When manganese substituting for gallium neighboring a nitrogen vacancy defect (Mn<sub>Ga</sub>–Vac<sub>N</sub>) in GaN (gallium mononitride) (charge +1, spin 2, about Cs symmetry, nucleus: Mn with 3 N at 1.92 to 1.93 Å, part of the defect and with the most spin) is calculated with PBEsol on HSE06 geometries (remark: not checked against measurements; the sign means little, as η is near 1), the quadrupole coupling eQVzz/h of ⁵⁵Mn is -62.7 MHz.